Simulation summary

tetragonal Co<sub>2</sub>NiGe in I4/mmm / DFT-r2SCAN / Co–Co nearest-neighbor distance 2.49 Å / Ni–Ge nearest-neighbor distance 2.49 Å
monoclinic MgGa<sub>2</sub>TeSe<sub>6</sub> in C2/c / r2SCAN+rVV10 / Ga–Se nearest-neighbor distance 2.37 Å / Mg–Se nearest-neighbor distance 2.62 Å / Te–Se nearest-neighbor distance 2.63 Å
orthorhombic Mg<sub>3</sub>Pt<sub>2</sub> in Immm / DFT-r2SCAN / Mg–Pt nearest-neighbor distance 2.60 Å
La5Pt2Si2 in Cmce / DFT-r2SCAN / Si–Si nearest-neighbor distance 2.49 Å / La–Pt nearest-neighbor distance 3.01 Å